DFT results

Task: estimate the r2SCAN result for Mg5OTe4 [I-4m2] (remark: without LO-TO splitting).
Answer: highest optical phonon frequency at Γ 392 1/cm

Task: estimate the r2SCAN result for Al2Sc [P6/mmm] (remark: without LO-TO splitting).
Answer: highest optical phonon frequency at Γ 391 1/cm

Q: What does PET-OMAD-S (machine-learned potential) give for InIr2Y2 [Immm] (+3% isotropic strain within the (100) plane) (remark: without LO-TO splitting)?
A: The highest optical phonon frequency at Γ is 187 1/cm.

Q: What does PBEsol give for Co2PdSn4 [R-3m] (remark: without LO-TO splitting)?
A: The highest optical phonon frequency at Γ is 216 1/cm.

Q: What does PBEsol give for Zn3SSeTe [Cm] (+1.12% shear strain between [001] and [010]) (remark: without LO-TO splitting)?
A: The highest optical phonon frequency at Γ is 303 1/cm.

Q: What does SevenNet-0 (machine-learned potential) give for Lu2MgO6Sn [R-3] (remark: without LO-TO splitting)?
A: The highest optical phonon frequency at Γ is 609 1/cm.

Q: What does r2SCAN give for HfZrO4 [I-4m2] (at 10 GPa) (remark: without LO-TO splitting)?
A: The highest optical phonon frequency at Γ is 694 1/cm.

Q: What does PET-OMat-S (machine-learned potential) give for TiMnCoGe [F-43m] (remark: without LO-TO splitting)?
A: The highest optical phonon frequency at Γ is 278 1/cm.

Q: What does r2SCAN give for SnSi3 [R-3m] (+1.5% biaxial strain in the (0001) plane) (remark: without LO-TO splitting)?
A: The highest optical phonon frequency at Γ is 485 1/cm.

Q: What does PET-OMAD-S (machine-learned potential) give for ZrHf2Ru [P4mm] (remark: without LO-TO splitting)?
A: The highest optical phonon frequency at Γ is 189 1/cm.

Q: What does HSE06 give for Rh4GaAlSn2 [Pmmm] (on the lattice of Co4GaAlSn2) (remark: without LO-TO splitting)?
A: The highest optical phonon frequency at Γ is 353 1/cm.

Task: estimate the PBEsol result for Zr2BiSb [R3m] (-1.5% uniaxial strain along [0001]) (remark: without LO-TO splitting).
Answer: highest optical phonon frequency at Γ 222 1/cm

Q: What does PBEsol give for Ag2GeHgTe4 [I-4] (+0.75% isotropic strain within the (001) plane) (remark: without LO-TO splitting)?
A: The highest optical phonon frequency at Γ is 204 1/cm.

Task: estimate the r2SCAN result for Br4Cl2CsLiZr [C2] (remark: without LO-TO splitting).
Answer: highest optical phonon frequency at Γ 314 1/cm

Task: estimate the r²SCAN+D3(BJ) result for GaInSTe [P-3m1] (remark: without LO-TO splitting).
Answer: highest optical phonon frequency at Γ 281 1/cm

Q: What does PBEsol give for ordered AgAl0.5In0.5 [R3m] (remark: without LO-TO splitting)?
A: The highest optical phonon frequency at Γ is 259 1/cm.